First-principles data

Within DFT-PBEsol, As2 Ba4 Bi2 In1 Tl3 [Cm, #8] (remark: doubtful) is found to have a relative permittivity ε$_r$ (electronic contribution, averaged over directions) of 15.58 and a mean long-wavelength refractive index of 3.947.
B-V$_2$O$_5$ [C2/c, #15] ([001]–[010] shear strain: +3%) was studied in r2SCAN+D3(BJ), where its relative permittivity ε$_r$ (electronic contribution, averaged over directions) equals 7.882 and its mean long-wavelength refractive index equals 2.808. As measured, unstrained V2O5 (Pmmn) has an electronic permittivity of 4 and a refractive index of 2.42.
Within DFT-r2SCAN, Cs4Sr4AsPBi2 [I4mm] is found to have a relative permittivity ε$_r$ (electronic contribution, averaged over directions) of 5.751 and a mean long-wavelength refractive index of 2.398.
Within DFT-PBEsol, the sodium cadmium gallium selenide NaCd$_2$GaSe$_4$ [Pmn2$_1$, #31] (remark: doubtful) is found to have a relative permittivity ε$_r$ (electronic contribution, averaged over directions) of 6.433 and a mean long-wavelength refractive index of 2.536.
Within AK13, ordered Mg$_{0.25}$Zn$_{0.75}$Te$_{0.25}$S$_{0.5}$Se$_{0.25}$ [Amm2, #38] is found to have a relative permittivity ε$_r$ (electronic contribution, averaged over directions) of 5.054 and a mean long-wavelength refractive index of 2.248.
the calcium tin selenide CaSnSe$_3$ [Pnma, #62] was studied in r2SCAN+D3(BJ) (remark: doubtful), where its relative permittivity ε$_r$ (electronic contribution, averaged over directions) equals 11.39 and its mean long-wavelength refractive index equals 3.375.
Within DFT-r2SCAN, Br1 Cs4 H3 [Pmmm, #47] is found to have a relative permittivity ε$_r$ (electronic contribution, averaged over directions) of 2.676 and a mean long-wavelength refractive index of 1.636.
Within r2SCAN+D4, Cs2 I4 Se1 [I4/mmm, #139] (-3% (001) biaxial strain) is found to have a relative permittivity ε$_r$ (electronic contribution, averaged over directions) of 3.965 and a mean long-wavelength refractive index of 1.991.
Within DFT-PBEsol, KRbMg2Ag2Te4 [C222] is found to have a relative permittivity ε$_r$ (electronic contribution, averaged over directions) of 6.428 and a mean long-wavelength refractive index of 2.535.
As1 Au2 In1 Se4 [P1, #1] was studied in DFT-PBEsol (remark: doubtful), where its relative permittivity ε$_r$ (electronic contribution, averaged over directions) equals 12.02 and its mean long-wavelength refractive index equals 3.467.
BiSbGeO5 [Cm] (+2.4% uniaxial strain along [001], other dimensions held) was studied in DFT-r2SCAN, where its relative permittivity ε$_r$ (electronic contribution, averaged over directions) equals 4.665 and its mean long-wavelength refractive index equals 2.160.
F2 La3 Lu1 N2 Se2 [Cm, #8] was studied in DFT-r2SCAN, where its relative permittivity ε$_r$ (electronic contribution, averaged over directions) equals 5.528 and its mean long-wavelength refractive index equals 2.351.